Q: What does PET-OMat-S (machine-learned potential) give for magnesium germanium nitride (space group P3m1) (uniaxially strained by +0.8% along [0001])?
A: The E_strain is 0.650 meV per atom and the uniaxial stress (tension positive) is 2.145 GPa.

Task: estimate the DFT-PBEsol result for TiNbSi4 (space group F222) (+1.5% axial strain along [001] at fixed cross-section).
Answer: mean nearest-neighbour distance 2.560 Å, smallest first-neighbour distance of niobium 2.600 Å and maximum distance from Nb to its first-shell neighbors 2.792 Å